First-principles data

With r2SCAN, we obtain for CaMgTi2O6 (Pmn21) a formation enthalpy of -3.33 eV per atom.
Calculations on Hg<sub>2</sub>OS (I-42d, no. 122) with PBEsol yield a formation enthalpy of -0.19 eV per atom.
Calculations on Cs<sub>4</sub>Ba<sub>2</sub>Cl<sub>4</sub>IBr<sub>3</sub> (Amm2, no. 38) with HSE06 yield a formation enthalpy of -2.22 eV per atom.
With r2SCAN, we obtain for NbVSi (Pnma) a formation enthalpy of -0.71 eV per atom.
Calculations on CdSbP (C2, no. 5) with r2SCAN yield a formation enthalpy of -0.07 eV per atom.
Calculations on thallium bromide (TlBr) (P6<sub>3</sub>/mmc, no. 194) with r2SCAN+rVV10+SOC yield a formation enthalpy of -0.98 eV per atom. Experiment gives TlBr (Pm-3m) a formation enthalpy of -41.9 kcal/mol, or -0.908 eV/atom (298 K).
Calculations on Au2Cu2AlIn3Te8 (C2) with PBEsol yield a formation enthalpy of -0.21 eV per atom.
With r2SCAN, we obtain for C16 Al<sub>2</sub>Cu a formation enthalpy of -0.16 eV per atom. In the lab, it shows a formation enthalpy of -40.2 kJ/mol (θ).
With r2SCAN+D4, we obtain for CdZnSSe (Pmn2<sub>1</sub>, no. 31) a formation enthalpy of -0.86 eV per atom.
Calculations on vanadium tetraphosphide (VP<sub>4</sub>) (C2/m, no. 12) with MACE-MPA-0 (machine-learned potential) yield a formation enthalpy of -0.39 eV per atom.
With PBEsol, we obtain for ordered Sn<sub>0.125</sub>Ge<sub>0.625</sub>Si<sub>0.25</sub> (I-4, no. 82) a formation enthalpy of 0.03 eV per atom.
With MS0, we obtain for Cd<sub>3</sub>S<sub>2</sub>Se (C2/c, no. 15) (remark: doubtful: it includes the strain energy of another functional's geometry) a formation enthalpy of -0.49 eV per atom.